DFT results

orthorhombic ordered CsPbICl1.5Br0.5 (Amm2); r2SCAN (remark: doubtful: the cell and its end members may not have kept one structure); ΔE_mix vs. Amm2 Cs2Pb2Cl5Br and Amm2 Cs2Pb2I5Br: 6.345 meV/atom